DFT results

[r²SCAN] Cu2HfSe2Te (P-1), P substituting for Se (next to 3 Cu and 1 Hf), 1 in 8: lattice constant a = 3.914 Å, b-axis length = 7.176 Å, c = 10.14 Å, average of the 4 shortest interatomic distances from the doping site = 2.322 Å, relative change in mean atomic volume = -1.021 %
[r²SCAN] Hf4NiSi (P4/mcc): lattice constant a = 6.479 Å, c = 5.210 Å
[r2SCAN+rVV10] ordered Sn₀.₆₂₅Ge₀.₃₇₅O (Pmm2): lattice constant a = 5.233 Å, b-axis length = 5.241 Å, c = 9.263 Å
[r²SCAN] Ba₂O₉V₅ (P4/mmm), sulfur-for-oxygen substitution (S_{O}) (site 4 of 4), 1 out of 18: lattice constant a = 3.974 Å, c = 11.85 Å, average of the 3 shortest interatomic distances from the doping site = 2.183 Å, relative change in mean atomic volume = 3.873 %